Simulation summary

TM predicts that CoCr₄Rh (Pmma, no. 51) (2:2 superlattice) (remark: doubtful: it includes the strain energy of another functional's geometry) has an E_form of 0.2 eV/atom.
DFT (r2SCAN) gives Co₄SnU (F4̄3m, no. 216) an E_form of 0.1 eV/atom.
DFT-PBEsol predicts that CrNi₃ (P4/mmm, no. 123) has an E_form of 0.0 eV/atom.
hybrid DFT (HSE06) gives GeIr₂NbSiTi (P6̄m2, no. 187) (2:2 superlattice) (remark: doubtful: it includes the strain energy of another functional's geometry) an E_form of -0.9 eV/atom.
DFT (r2SCAN) gives ordered PdAl₀.₅Ga₀.₅ (P4/mmm, no. 123) (1:1 superlattice) an E_form of -0.7 eV/atom.
DFT-PBEsol predicts that BiCdSbZn₂ (P3m1, no. 156) (1:1 superlattice) has an E_form of 0.1 eV/atom.
PET-MAD-S 1.6 (machine-learned potential) gives ZrTiTe2 (P-6m2) (3 + 3 superlattice) an E_form of -0.9 eV/atom.
hybrid DFT (HSE06) predicts that Ti6ZnSn (P4/mmm) (1 + 1 superlattice) (remark: doubtful: it includes the strain energy of another functional's geometry) has an E_form of -0.2 eV/atom.
RPA@PBEsol gives GeNiV (P6̄m2, no. 187) (remark: doubtful: it includes the strain energy of another functional's geometry) an E_form of -0.3 eV/atom.
MACE-MPA-0 (machine-learned potential) predicts that MgAlY6C2 (P4/mmm) (2 + 2 superlattice) has an E_form of -0.3 eV/atom.
LAK gives Cr₂Rh₅Ru₅ (Pmmm, no. 47) (1:1 superlattice) (remark: doubtful: it includes the strain energy of another functional's geometry) an E_form of 0.2 eV/atom.
DFT-PBEsol predicts that Bi₂Cl₂O₄PbSn (Amm2, no. 38) has an E_form of -1.3 eV/atom.
RPA@r2SCAN predicts that HfScNb2 (Cmm2) has an E_form of 0.1 eV/atom.
WC gives BiNiRhSbSr (P4/nmm, no. 129) (1:1 superlattice) (remark: doubtful: it includes the strain energy of another functional's geometry) an E_form of -0.5 eV/atom.
DFT-PBEsol predicts that As₂Ga₃InN₂ (P4̄m2, no. 115) has an E_form of -0.1 eV/atom.
r2SCAN+D3(BJ) predicts that AlGaSn₄Y₄ (Pmmm, no. 47) (1:1 superlattice) (remark: doubtful: it includes the strain energy of another functional's geometry) has an E_form of -0.7 eV/atom.
PET-MAD-S 1.6 (machine-learned potential) gives Cu₂Hf₂P₂SiSn (P4̄m2, no. 115) an E_form of -0.6 eV/atom.
DFT (LDA) gives GeLaRu (P4/nmm, no. 129) (remark: doubtful: it includes the strain energy of another functional's geometry) an E_form of -0.7 eV/atom.
WC predicts that CsRbHfF4Br2 (Cm) (1 + 1 superlattice) (remark: doubtful: it includes the strain energy of another functional's geometry) has an E_form of -3.0 eV/atom.
DFT-PBEsol gives AgGa3AsPSe2 (Pm) (2 + 2 superlattice) an E_form of -0.4 eV/atom.
DFT-PBEsol gives GdLuO3 (P-3m1) (2 + 2 superlattice) an E_form of -3.6 eV/atom.
PET-OMat-S (machine-learned potential) gives ordered NiZr₀.₅Ti₀.₅ (P1̄, no. 2) (4:4 superlattice) an E_form of -0.4 eV/atom.
DFT-PBEsol predicts that Pt₂Ta (Cmcm, no. 63) has an E_form of -0.8 eV/atom.
PET-OMAD-S (machine-learned potential) predicts that Al₂As₂GaInSb₂ (P222, no. 16) (2:2 superlattice) has an E_form of 0.0 eV/atom.
vdW-DF3-opt2 predicts that AuAlSn (P42/mmc) (1 + 1 superlattice) has an E_form of -0.2 eV/atom.
GAM predicts that Br₃Cl₃GeLiNaPb (R3, no. 146) (2:2 superlattice) has an E_form of -1.2 eV/atom.
DFT-PBEsol gives CuScSi (P6₃/mmc, no. 194) an E_form of -0.7 eV/atom.
DFT (r2SCAN) gives Cu₃Ir₂Ru₃ (P3̄m1, no. 164) (2:2 superlattice) an E_form of 0.1 eV/atom.
MACE-MPA-0 (machine-learned potential) gives CuHf₄Pd (Cmmm, no. 65) an E_form of -0.3 eV/atom.
PET-OMat-S (machine-learned potential) predicts that BrCuINa (P3m1, no. 156) has an E_form of -0.9 eV/atom.
hybrid DFT (HSE06) gives U2BiSbTe2 (P-4m2) (1 + 1 superlattice) (remark: doubtful: it includes the strain energy of another functional's geometry) an E_form of -1.1 eV/atom.
MACE-MPA-0 (machine-learned potential) predicts that Rh₂S₂SiSn (P2₁, no. 4) (2:2 superlattice) has an E_form of -0.5 eV/atom.